First-principles data

Mo2C in Pnnm, (110) surface, 10.4 Å film by r²SCAN+D3(BJ)-ATM -> surface energy 3.18 J/m²
Y2Ni4AuAs3 in P-4m2, neutral Y-on-Ni antisite (site 1 of 3), 30-atom cell by r2SCAN meta-GGA -> density of states N(E) averaged over approximately E_F ± 0.4 eV 0.461 states/eV per atom
monoclinic In₆GaAs₇ in Cm, No. 8, tellurium substituting for arsenic (site 3 of 7), sublattice concentration 1/21 by TM (remark: doubtful: it includes the strain energy of another functional's geometry) -> substitution energy 0.29 eV
SrV2P4O14 in P-1, As substituting for P (site 1 of 2), 1 in 8 by HSE06 hybrid DFT -> computed energy gap between occupied and unoccupied states 3.167 eV, net spin magnetic moment per cell 8 Bohr magnetons, largest single-site spin moment (m_max) 1.638 Bohr magnetons
Co4ZnGa3 in P4/mmm by GGA-PBEsol -> density of states N(E) averaged over approximately E_F ± 0.2 eV 0.389 states/eV per atom, G_Hill 96.78 GPa, Hill-averaged Young's modulus 249.6 GPa, elastic tensor component C11 280.8 GPa, elastic tensor component C12 158.4 GPa, elastic tensor component C13 154.3 GPa
trigonal Pb₃Hf₂SnO₉ in P3m1, No. 156, gold substituting for lead (site 3 of 3), sublattice concentration 1/9 by r2SCAN meta-GGA -> net spin magnetic moment per cell 1 Bohr magnetons, largest single-site spin moment (m_max) 0.385 Bohr magnetons
rhombohedral Tl₂MnSnCl₆(112̄0) slab in R3̄, No. 148, 7.4 Å thick film by r2SCAN meta-GGA (remark: not the ground state) -> CBM depth below vacuum 3.32 eV
tetragonal Mg₇Sc in I4/mmm, No. 139, neutral missing scandium atom, magnesium-rich, 72 atoms/cell by DFT-LDA (remark: doubtful: it includes the strain energy of another functional's geometry) -> E_form 1.20 eV
orthorhombic KCd₂F₅(1 0 0) slab in Immm, No. 71, 7.0 Å thick film by r²SCAN+D3(BJ)-ATM -> CBM depth below vacuum 3.34 eV
rhombohedral SrNiAl₂(112̄0) slab in R3m, No. 160, 6.3 Å thick film by r2SCAN meta-GGA -> electron work function 3.30 eV
tetragonal ordered PbS₀.₃₇₅Se₀.₅Te₀.₁₂₅ in P4/mmm, No. 123, bromine substituting for selenium (site 2 of 2), sublattice concentration 1/8 by PET-OMat-S (machine-learned potential) -> substitution energy 0.01 eV
Mn2AuC in R-3m by r2SCAN meta-GGA -> density of states N(E) averaged over approximately E_F ± 0.2 eV 0.380 states/eV per atom, mean magnitude of the group velocity on the Fermi surface 4.109 10⁵ m/s, DOS spin polarization near E_F -54.09 %, largest single-site spin moment (m_max) 2.828 Bohr magnetons
hexagonal Zr₃AlN₂ in P6₃/mmc, No. 194 by r2SCAN meta-GGA -> lattice parameter along the a axis 3.228 angstrom, unit-cell edge length c 19.81 angstrom
BaCuBiSe3 in P21/m by GGA-PBEsol -> E_form -0.90 eV/atom
monoclinic NiAg₄Al₅ in Pm, No. 6, neutral missing aluminum atom (site 4 of 5), 40 atoms/cell by WC -> density of states N(E) averaged over approximately E_F ± 0.4 eV 0.303 states/eV per atom
tetragonal Zr₃Ti₂Ag(1 1 0) slab in P4/mmm, No. 123, 8.7 Å thick film by r²SCAN+SOC -> surface energy 1.66 J/m²